## clean Ru(0001), C atom (in C2H6Pt; bonded to 3 H and Pt; one of 2 alike) of reacted Pt(MeCp)Me3 (split into C2H6Pt (on Ru), C6H7 (on Ru) and CH3 (on Ru)), 0.99 nm⁻² coverage
RPBE ΔSCF on r2SCAN+rVV10 geometries results
remark: not checked against measurements; other products may be lower
C 1s binding energy shift relative to C bonded to 3 H and Pt in gas-phase MeCpPtMe3, with the work function of the adsorbate-free surface added: -0.98 eV

## amorphous SiO$_{2}$ surface at a coverage of 4.1 OH per nm², C atom (in a molecule with no bond to the surface; bonded to 2 H and 2 C; C-C 1.52 Å) of intact adsorbed butanal, 0.69 nm⁻² coverage
PBEsol ΔSCF on r2SCAN+rVV10 geometries results
remark: not checked against measurements; one small patch, and a learned potential made the glass; the surface is metastable, as it has a lower form; at best metastable, as a reacted form is lower
core-level C 1s binding-energy shift (relative to C bonded to 2 H and 2 C in gaseous butanal, 1.52 and 1.52 Å from its heavy neighbours): -0.49 eV